Simulation summary

- MgCd2MnTe4 [Pmm2]: r2SCAN+rVV10 magnitude of the Mn spin magnetic moment with spin-orbit coupling 4.37 μB